Simulation summary

At the HSE06 level, a dangling bond of Si3≡Si• type near the Si(001)/HfO$_2$ interface (0.7 Å into the Si from interface 2, the lower (001) face of Si against HfO2, total charge 0, reaction: Si-H + NH3 → Si-NH2 + H2) (remark: one path at one site in one model; an end point may not be fully relaxed; not checked against measurements) shows an energy of the initial state relative to the neutral passivated site alone and NH3 in the gas of -0.34 eV.